First-principles data

r2SCAN+U predicts that LTO La2NiO4 has an electron band mass of 0.96 m0.